{"compound": "intermetallic AgPt5", "space_group": "P4/mmm", "system": "cell parameters taken from AgAl5", "method": "r²SCAN", "⟨d_NN⟩ [Å]": 2.796, "average distance from the Pt site to its 12 nearest neighbors [Å]": 2.826}
{"compound": "copper indium gallium sulfide Cu2InGaS4", "space_group": "I-4", "system": "cell parameters taken from Cu2InGaSe4", "method": "r²SCAN", "⟨d_NN⟩ [Å]": 2.433, "average distance from the S site to its 4 nearest neighbors [Å]": 2.471}
{"compound": "CuAgIn2Se2Te2", "space_group": "P1", "system": "+0.75% shear, axes [010] and [100]", "method": "r²SCAN", "⟨d_NN⟩ [Å]": 2.549, "minimum distance from In to its nearest neighbors [Å]": 2.630, "maximum distance from In to its first-shell neighbors [Å]": 2.823}
{"compound": "intermetallic CaZrIr2", "space_group": "P4/mmm", "system": "-4.5% biaxial (001) strain at constant perpendicular cell length", "method": "r²SCAN", "⟨d_NN⟩ [Å]": 2.775, "minimum distance from Ca to its nearest neighbors [Å]": 2.945, "maximum distance from Ca to its first-shell neighbors [Å]": 3.584}
{"compound": "D023 Pd3In", "system": "uniaxially strained by +2% along [001], zero transverse strain", "method": "r²SCAN", "⟨d_NN⟩ [Å]": 2.818, "minimum distance from In to its nearest neighbors [Å]": 2.824, "maximum distance from In to its first-shell neighbors [Å]": 2.890}
{"compound": "Ba4Pd4Te3Se", "space_group": "Imm2", "system": "+3% biaxial (010) strain at constant perpendicular cell length", "method": "r²SCAN", "⟨d_NN⟩ [Å]": 3.013, "minimum distance from Te to its nearest neighbors [Å]": 2.783, "maximum distance from Te to its first-shell neighbors [Å]": 2.804}
{"compound": "CdCP2", "space_group": "P21/c", "system": "cell parameters taken from HgCP2", "method": "r²SCAN+rVV10", "⟨d_NN⟩ [Å]": 1.855, "average distance from the Cd site to its 2 nearest neighbors [Å]": 2.551}
{"compound": "NbV3Pd8", "space_group": "C2/m", "system": "on the lattice of Ta3NbPd8", "method": "GGA-PBEsol", "remark": "doubtful", "⟨d_NN⟩ [Å]": 2.720, "average distance from the V site to its 12 nearest neighbors [Å]": 2.773}
{"compound": "intermetallic Pt3Au2", "space_group": "R-3m", "system": "+4.5% shear, axes [11-20] and [0001]", "method": "r²SCAN", "⟨d_NN⟩ [Å]": 2.792, "minimum distance from Pt to its nearest neighbors [Å]": 2.763, "maximum distance from Pt to its first-shell neighbors [Å]": 2.936}
{"compound": "HfSnS3Te", "space_group": "P3m1", "system": "cell parameters taken from TiSnS3Te", "method": "r²SCAN+D3(BJ)", "⟨d_NN⟩ [Å]": 2.599, "average distance from the Hf site to its 6 nearest neighbors [Å]": 2.537}
{"compound": "cubic ZnSe", "system": "+3.38% shear, axes [110] and [001]", "method": "r²SCAN", "⟨d_NN⟩ [Å]": 2.440, "minimum distance from Zn to its nearest neighbors [Å]": 2.440, "maximum distance from Zn to its first-shell neighbors [Å]": 2.466}
{"compound": "AgIn2PSe2", "space_group": "I-4m2", "system": "+1% biaxial (001) strain at constant perpendicular cell length", "method": "HSE06", "⟨d_NN⟩ [Å]": 2.610, "minimum distance from P to its nearest neighbors [Å]": 2.572, "maximum distance from P to its first-shell neighbors [Å]": 2.572}
{"compound": "WF5", "space_group": "C2/c", "system": "+2.4% biaxial strain in the (001) plane, other dimensions held", "method": "r²SCAN+rVV10", "⟨d_NN⟩ [Å]": 1.879, "minimum distance from W to its nearest neighbors [Å]": 1.858, "maximum distance from W to its first-shell neighbors [Å]": 1.981}
{"compound": "rhodium iridium antimonide Rh2IrSb", "space_group": "I4/mmm", "system": "cell parameters taken from Rh2CoSb", "method": "r²SCAN", "⟨d_NN⟩ [Å]": 2.698, "average distance from the Ir site to its 12 nearest neighbors [Å]": 2.748}
{"compound": "calcium silver boride CaAg3B", "space_group": "P-6m2", "system": "cell parameters taken from CaPt3B", "method": "r²SCAN", "⟨d_NN⟩ [Å]": 2.366, "average distance from the Ag site to its 2 nearest neighbors [Å]": 2.206}
{"compound": "Al4BAs3Sb2", "space_group": "Cm", "system": "on the lattice of Ga4BAs3Sb2", "method": "r²SCAN", "⟨d_NN⟩ [Å]": 2.351, "average distance from the Al site to its 4 nearest neighbors [Å]": 2.509}
{"compound": "niobium zirconium tantalum silicide NbZrTa2Si2", "space_group": "Fmm2", "system": "cell parameters taken from HfZrTa2Si2", "method": "r²SCAN", "⟨d_NN⟩ [Å]": 2.658, "average distance from the Nb site to its 15 nearest neighbors [Å]": 3.091}
{"compound": "BaMgPF", "space_group": "P4/nmm", "system": "on the lattice of BaMgAsF", "method": "r²SCAN", "⟨d_NN⟩ [Å]": 2.648, "average distance from the P site to its 4 nearest neighbors [Å]": 2.627}
{"compound": "intermetallic ZrZnGa", "space_group": "F-43m", "system": "cell parameters taken from ZrCuGa", "method": "GGA-PBEsol", "⟨d_NN⟩ [Å]": 2.561, "average distance from the Zn site to its 8 nearest neighbors [Å]": 2.561}
{"compound": "Zn4InGaO7", "space_group": "P63/mmc", "system": "+2.4% biaxial strain in the (0001) plane, other dimensions held", "method": "r²SCAN", "⟨d_NN⟩ [Å]": 1.992, "minimum distance from Zn to its nearest neighbors [Å]": 1.980, "maximum distance from Zn to its first-shell neighbors [Å]": 2.031}
{"compound": "intermetallic TaMo2W3", "space_group": "P4/mmm", "system": "cell parameters taken from TaNb2W3", "method": "r²SCAN", "⟨d_NN⟩ [Å]": 2.783, "average distance from the Mo site to its 8 nearest neighbors [Å]": 2.778}
{"compound": "calcium gold silver germanide CaAuAgGe2", "space_group": "I-4m2", "system": "cell parameters taken from CaAuCuGe2", "method": "r²SCAN", "⟨d_NN⟩ [Å]": 2.607, "average distance from the Ag site to its 4 nearest neighbors [Å]": 2.567}
{"compound": "InPS", "space_group": "P21/m", "system": "cell parameters taken from InAsS", "method": "GGA-PBEsol", "⟨d_NN⟩ [Å]": 2.524, "average distance from the P site to its 3 nearest neighbors [Å]": 2.452}
{"compound": "Ta2VN3", "space_group": "Cm", "system": "on the lattice of Ta2NbN3", "method": "r²SCAN", "⟨d_NN⟩ [Å]": 2.198, "average distance from the V site to its 6 nearest neighbors [Å]": 2.220}
{"compound": "GaAlNAs", "space_group": "Cc", "system": "on the lattice of GaAlNP", "method": "r²SCAN", "⟨d_NN⟩ [Å]": 2.033, "average distance from the As site to its 4 nearest neighbors [Å]": 2.376}
{"compound": "MgGa2PbN4", "space_group": "I-42m", "system": "on the lattice of MgGa2SnN4", "method": "r²SCAN", "⟨d_NN⟩ [Å]": 1.984, "average distance from the Pb site to its 4 nearest neighbors [Å]": 2.149}
{"compound": "YCuSe2", "space_group": "P2/m", "system": "on the lattice of YCuS2", "method": "r²SCAN", "⟨d_NN⟩ [Å]": 2.461, "average distance from the Se site to its 2 nearest neighbors [Å]": 2.367}
{"compound": "AlB2-type ZrB2", "space_group": "P6/mmm", "system": "uniaxially strained by -2.4% along [1-100], zero transverse strain", "method": "r²SCAN", "⟨d_NN⟩ [Å]": 2.027, "minimum distance from Zr to its nearest neighbors [Å]": 2.519, "maximum distance from Zr to its first-shell neighbors [Å]": 2.541}
{"compound": "intermetallic TaRu5", "space_group": "P4/mmm", "system": "cell parameters taken from TaCu5", "method": "r²SCAN", "⟨d_NN⟩ [Å]": 2.541, "average distance from the Ru site to its 12 nearest neighbors [Å]": 2.611}
{"compound": "intermetallic ScNbMoGa", "space_group": "P4mm", "system": "+1% biaxial (110) strain at constant perpendicular cell length", "method": "r²SCAN", "⟨d_NN⟩ [Å]": 2.800, "minimum distance from Mo to its nearest neighbors [Å]": 2.719, "maximum distance from Mo to its first-shell neighbors [Å]": 2.942}
{"compound": "Ge2S3Se", "space_group": "Pm", "system": "+2% biaxial (100) strain at constant perpendicular cell length", "method": "r²SCAN+rVV10", "⟨d_NN⟩ [Å]": 2.447, "minimum distance from Ge to its nearest neighbors [Å]": 2.415, "maximum distance from Ge to its first-shell neighbors [Å]": 2.546}
{"compound": "cesium yttrium lutetium sulfide Cs2YLuS4", "space_group": "P-3m1", "system": "cell parameters taken from Cs2LaLuS4", "method": "r²SCAN", "⟨d_NN⟩ [Å]": 2.982, "average distance from the Y site to its 6 nearest neighbors [Å]": 2.809}